AlGa3Sb4 (P-43m, no. 215)
functional: PET-OMat-S (machine-learned potential)
ΔH_f: -0.14 eV/atom